{"formula": "β-Si3N4(0001) surface terminated with 6.0 OH nm⁻² and 6.0 NH nm⁻²", "case": "tetrakis(dimethylamido)molybdenum adsorbed, 1.50 nm² cell", "xc": "HSE06-D3(BJ)//r2SCAN+rVV10", "remark": "not checked against measurements; the slab has a lower form", "ΔE_ads for the molecularly adsorbed state (negative = stable) [eV]": -0.95}